reaction Ru(cymene)(tmm)* + O* → Ru(cymene)* + CH2C(CH2)CH2O* on Ru(0001) precovered with 5.0 O per nm², 1.59 nm² cell, cymene: p-cymene, tmm: trimethylenemethane by rev-vdW-DF2 (remark: DFT didn't follow the whole path) → Ru-C distance in the transition state (breaking bond) 2.18 Å, C-O distance in the transition state (forming bond) 3.81 Å, magnitude of the transition state's imaginary frequency (rigid slab) 83 cm-1, net Bader charge on the adsorbate in the transition state -0.48 e, zero-point correction to the forward barrier -0.02 eV